First-principles data

Co3FeY2 (P63/mmc, #194), (10-10)-oriented surface, 4.4 Å film
functional: r²SCAN
work function φ: 2.78 eV

HfN2Y (R-3m, #166), (11-20)-oriented surface, 4.9 Å film
functional: r2SCAN+SOC
work function φ: 2.83 eV

BaCoSi2 (Pmmn, #59), (100)-oriented surface, 7.7 Å film
functional: r²SCAN
work function φ: 2.84 eV

PdTl2 (I4/mcm), (101) surface, 8.7 Å film
functional: r2SCAN+SOC
work function φ: 3.98 eV